Calculated properties

crystal; case; theory; remark; result
non-crystalline HfO2 with 6.7 surface OH groups per square nanometer; "reaction O-H* + Hf(OiPr)4 → O-Hf(OiPr)3* + iPrOH (Hf(OiPr)4 = tetraisopropoxohafnium) at a full inhibitor layer of aniline (bound by aniline + OH* → C6H6N* + H2O; 4.2 per nm²), A = 1.19 nm² per cell"; optB88-vdW//r²SCAN+rVV10; "not checked against measurements; a surface atom is drawn up, over an unknown barrier; one patch of a glass that a learned potential made"; "energy of the adsorbed products relative to the separated reactants -0.49 eV; ΔEr for non-interacting reactants going to non-interacting products 0.25 eV"
non-crystalline SiO2 with 4.1 surface OH groups per square nanometer; "reaction [C8H17O3P]H* + MoCl5 → [C8H17O3P]MoCl4* + HCl at a full inhibitor layer of octylphosphonic acid (bound by OctPO3H2 + OH* → PC8H18O3* + H2O; 4.1 per nm²), less one molecule per cell,, A = 1.45 nm² per cell"; HSE06-D3(BJ)//r²SCAN+rVV10; "not checked against measurements; a chelated product may be lower; one patch of a glass that a learned potential made; the reference layer relaxed to a lower form; the slab has a lower form"; ΔEr for non-interacting reactants going to non-interacting products 0.86 eV
bare Cu(110); reaction Ru(EtCp)2 → Ru(EtCp)* + EtCp* (Ru(EtCp)2 = bis(ethylcyclopentadienyl)ruthenium), 1.08 nm² cell; rev-vdW-DF2//r²SCAN+rVV10; not checked against measurements; energy of the adsorbed products relative to the separated reactants -1.52 eV
bare W(110) slab; "reaction WOCl4 → WOCl4* (between the inhibitors) at a full inhibitor layer of butanethiol (bound by BuSH → C4H9S* + ½ H2; 6.1 per nm²), less one molecule per cell,, A = 1.48 nm² per cell"; optB88-vdW//r²SCAN+rVV10; "not checked against measurements; the inhibitors move aside, over an unknown barrier; the reference layer relaxed to a lower form"; energy of the adsorbed products relative to the separated reactants -2.45 eV
bare Ru(0001) slab; "reaction C5H7N2* + H2 → IMe + H* at a full inhibitor layer of 1,3-dimethylimidazol-2-ylidene (bound by IMe → C5H7N2* + ½ H2; 3.8 per nm²), A = 1.57 nm² per cell"; rev-vdW-DF2//r²SCAN+rVV10; r2SCAN+rVV10 missed its lab check on layers' densities and losses; "energy of the adsorbed products relative to the separated reactants -0.20 eV; ΔEr for non-interacting reactants going to non-interacting products 1.31 eV; reaction energy from the separated reactants to the separated products, with the surface annealed 1.17 eV; desorption energy of the gaseous by-product 1.50 eV"
TiN(111), with a full layer of F in the places of the next N; reaction F* + MoO2Cl2 → MoO2FCl2* (bound by one of its O in the place of that F), 0.93 nm² cell; RPBE//r²SCAN+rVV10; "not checked against measurements; other bonds change too"; energy of the adsorbed products relative to the separated reactants 0.02 eV
bare Mo(110) slab; "reaction CoCp2 → C10H9Co* + H* (by C-H scission; CoCp2 = bis(cyclopentadienyl)cobalt), A = 1.12 nm² per cell"; r²SCAN+rVV10; not checked against measurements; reaction energy with the products still adsorbed and the surface annealed, referenced to the separated reactants -4.95 eV
wurtzite CoO(0001) with 5.7 bridging OH per nm² (a model of cobalt's native oxide); "reaction O-H* + HfCl4 → O-HfCl3* + HCl at a full inhibitor layer of (dimethylamino)trimethylsilane (bound by SiMe3(NMe2) + H* → SiC3H9* + C2H7N; 2.8 per nm²), less one molecule per cell,, 1.40 nm² cell"; HSE06-D3(BJ)//r²SCAN+rVV10; not checked against measurements; ΔEr for non-interacting reactants going to non-interacting products -2.06 eV
amorphous Al2O3 with 7.2 OH per nm²; "reaction [C6H5FN]* + MoCl5 → Cl* + [C6H5FN]MoCl4 at a full inhibitor layer of FC6H4NH2 (bound by FC6H4NH2 + OH* → C6H5NF* + H2O; 3.6 per nm²), 1.11 nm² cell"; r²SCAN+rVV10; "not checked against measurements; one patch of a glass that a learned potential made; the slab has a lower form"; ΔEr for non-interacting reactants going to non-interacting products -0.11 eV